Simulation summary

| Crystal | Symmetry | Case | Theory | Remark | Result |
|---|---|---|---|---|---|
| TiSnS$_{2}$Se$_{2}$ | Imm2, No. 44 | $\mathrm{Sb_{Ti}}$, 1-in-6 replacement | TM | doubtful: it includes the strain energy of another functional's geometry | substitution energy E$_{sub}$ 2.80 eV |
| CaYPt$_{2}$ | Fm$\bar{3}$m, No. 225 | (110) facet, thickness t = 4.9 Å | hybrid DFT (HSE06) | doubtful: it includes the strain energy of another functional's geometry | surface energy per unit area 0.84 J m⁻² |
| Mg2CuTeO6 | P1 | - | PBEsol0 | - | calculated maximum gap around the Fermi energy 4.237 eV; calculated E$_{LUMO}$ − E$_{HOMO}$ 4.237 eV; largest on-site spin moment 0.757 Bohr magnetons |
| Al4P3As | I-42m | - | hybrid DFT (HSE06) | - | calculated maximum gap around the Fermi energy 2.099 eV; calculated E$_{LUMO}$ − E$_{HOMO}$ 2.099 eV |
| LaAuO$_{3}$ | P2$_{1}$/m, No. 11 | $\mathrm{Cu_{i}}^{0}$, supercell size: 30 atoms | DFT (PBEsol) | - | total spin moment per cell 1 Bohr magnetons; largest on-site spin moment 0.331 Bohr magnetons |
| Na3Cu3P2Se2S6 | P1 | - | PET-OMat-S+D3(BJ) (machine-learned potential) | - | B$_{0}$ 42 GPa |
| MnAu$_{2}$Ag | I$\bar{4}$m2, No. 119 | (100) facet, thickness t = 8.0 Å | DFT (r2SCAN) | - | calculated bandgap energy 0.00 eV |
| Al$_{2}$B$_{2}$P$_{3}$Sb | R3m, No. 160 | (11$\bar{2}$0) facet, thickness t = 7.3 Å | hybrid DFT (HSE06) | - | calculated minimum direct band gap 1.558 eV |
| Cu$_{3}$Nb$_{2}$O$_{8}$ | P$\bar{1}$, No. 2 | (010) facet, thickness t = 4.8 Å | hybrid DFT (HSE06) | not the ground state | electron affinity (EA) 6.07 eV |
| Zr$_{3}$IrRhAuZn$_{3}$ | P3, No. 143 | $\mathrm{Al_{Zn}}$, 1-in-9 replacement | hybrid DFT (HSE06) | - | DOS within ~0.4 eV of E$_{F}$ 0.475 states/eV per atom |
| Sc$_{5}$Ru$_{4}$Ga | P4/mmm, No. 123 | (101) facet, thickness t = 9.4 Å | vdW-DF2 | doubtful: it includes the strain energy of another functional's geometry | surface energy per unit area 1.72 J m⁻² |
| AgZnCdAlS$_{4}$ | I$\bar{4}$, No. 82 | - | hybrid DFT (HSE06) | - | formation energy from the elements -0.87 eV/atom |
| BeCdZnTe3 | P3m1 | neutral Te-on-Cd antisite, 24-atom cell, from the pure elements | DFT (r2SCAN) | - | energy of formation 2.64 eV |
| BaN3Cl | P21/m | (010) surface, 4.4 Å film | hybrid DFT (HSE06) | - | calculated bandgap energy 5.66 eV |
| MgFeF$_{4}$ | C2/c, No. 15 | (001) facet, thickness t = 3.6 Å | DFT (PBEsol) | - | ionisation energy 5.15 eV |
| ScGa2Al3N6 | P3m1 | neutral N vacancy (site 2 of 6), 36-atom cell, from the pure elements | AM05 | doubtful: it includes the strain energy of another functional's geometry | energy of formation 4.50 eV |
| BaPtPdIn2 | P4/nmm | neutral Ba interstitial, 30-atom cell, from the pure elements | SOGGA | doubtful: it includes the strain energy of another functional's geometry | energy of formation 1.18 eV |
| Rb$_{2}$KRhCl$_{6}$ | P$\bar{3}$m1, No. 164 | (11$\bar{2}$0) facet, thickness t = 10.5 Å | r2SCAN+rVV10+SOC | - | ionisation energy 5.89 eV |
| Hf6RhSn2 | P-62m | neutral Sn-on-Hf antisite (13-fold site), 27-atom cell, from the pure elements | DFT (PBEsol) | - | energy of formation 1.02 eV |
| HfPo | P6$_{3}$/mmc, No. 194 | (11$\bar{2}$0) facet, thickness t = 5.6 Å | WC | - | surface energy per unit area 0.85 J m⁻² |
| monoclinic Ga2S3 | Cc | Hg substituting for Ga (site 1 of 2), 1 in 16 | DFT-LDA | doubtful: the moment doesn't fit the electron count, so bands are partly filled on this k-mesh | total spin moment per cell 0.840 Bohr magnetons; largest on-site spin moment 0.361 Bohr magnetons |
| BaMgBi$_{2}$O$_{5}$ | Immm, No. 71 | - | DFT (r2SCAN) | - | m$_{h}$* (harmonic average over directions) 0.887 m0 |
| ZnSnBi$_{2}$ | I$\bar{4}$2d, No. 122 | - | PET-OMat-S (machine-learned potential) | without LO-TO splitting | ω$_{max}$(Γ) 160 cm⁻¹ |
| MoP2 | Cmc21 | Ni substituting for Mo, 1 in 12 | DFT (r2SCAN) | - | length of lattice vector a 3.129 angstrom; lattice constant b 11.26 angstrom; c 5.013 angstrom; average distance from the impurity site to the 7 nearest atoms 2.484 angstrom; per-atom volume change ΔV/V$_{0}$ -0.301 % |
| MgCd$_{2}$Cl$_{6}$ | - | $\mathrm{v_{Cl}}^{0}$ (next to 1 Cd and 2 Mg) in a sheet, supercell size: 27 atoms, reference: pure elements | MS1 | doubtful: it includes the strain energy of another functional's geometry | energy of formation 3.52 eV |
| Hf$_{2}$PSe | R3m, No. 160 | (11$\bar{2}$0) facet, thickness t = 7.2 Å | r2SCAN+rVV10 | - | electron work function 3.93 eV |
| SrCa2Al | - | (110) film, about 8 Å thick (on the ordered crystal's own axes), with Sc for the outermost Ca | rMS-RPBEl | - | DOS within ~0.2 eV of E$_{F}$ 1.164 states/eV per atom |
| Ca$_{2}$HgBr$_{6}$ | C2/m, No. 12 | 2D sheet, 2 ML | r2SCAN+D3(BJ) | - | ionisation energy 7.46 eV |
| ordered Si$_{0.5}$Sn$_{0.5}$ | Pmm2, No. 25 | $\mathrm{C_{Sn}}$ (site 4 of 6), with 8.33% carbon | hybrid DFT (HSE06) | - | calculated maximum gap around the Fermi energy 0.354 eV; calculated E$_{LUMO}$ − E$_{HOMO}$ 0.354 eV |
| ZrVTe4 | P2/m | sheet, 1 layer | rVV10 | - | formation energy from the elements -0.39 eV/atom |
| FeAl2 | Fd-3m | - | BLYP | - | DOS within ~0.4 eV of E$_{F}$ 0.628 states/eV per atom |
| Mg4ScSe5 | I4/mmm | (001) surface, 13.7 Å film | DFT (PBEsol) | - | electron work function 3.01 eV |